First-principles data

Compound & Symmetry & System & Functional & Remark & Result \\
\hline
Cs2AgMn3F12 & R-3m & - & r2SCAN & - & net magnetization 0.7 Bohr magnetons per atom \\
CrB-type SrSi & Cmcm & - & LDA (VWN) & - & N(E) within ~0.2 eV of E_F 0.393 states/eV per atom \\
MgSnO₂ & P4mm & - & PBEsol+D3 & - & directionally averaged hole effective mass (harmonic mean) 1.115 m0 \\
Ge₂PBr & - & 2D sheet, -1.2% uniaxial strain along a shortest lattice vector & LDA & - & directionally averaged hole effective mass (harmonic mean) 0.463 m0 \\
DyMnSi & Pnma & - & PET-OMat-S (machine-learned potential) & doubtful: it relaxed to a cell whose proportions differ from the given one's by over 8% & V/N 18 Å3/atom \\
YNi₄Zn₄Al₄ & I4/mmm & - & PBE & - & calculated E_g sampled on the k-grid (possibly larger than the full-zone gap, set to 0 when less than 0.1 eV) 0.00 eV \\
SbGa₇PAs₇ & Cm & - & PBE+D4 & - & ΔE_f -0.2 eV atom⁻¹ \\
Ag₂Cu₃NiSn₂ & Amm2 & +2% biaxial strain in the (001) plane & PW91 & - & N(E) within ~0.2 eV of E_F 0.406 states/eV per atom \\
Nd3Mn3Sb4 & Fdd2 & - & PBE & - & ΔE_f -0.4 eV atom⁻¹ \\
Pb2ZrTiO6 & Pmm2 & - & PBE & - & calculated density 7.479 g/cm^3; ⟨d_NN⟩ 2.039 Å; lattice parameter along the a axis 4.022 Å; cell parameter along the b axis 7.965 Å; c-axis length 4.501 Å; mean bond length between the Pb site and its 12 nearest neighbours 2.964 Å \\
cubic LaAlO₃ & - & +2.25% shear strain between [001] and [110] & PET-MAD-S 1.6 (machine-learned potential) & - & min. optical phonon freq. at Γ (imag. as negative) 141.4 cm⁻¹ \\
In2Ga2SiO8 & C2/m & - & SevenNet-0 (machine-learned potential) & - & ΔE_f -1.9 eV atom⁻¹ \\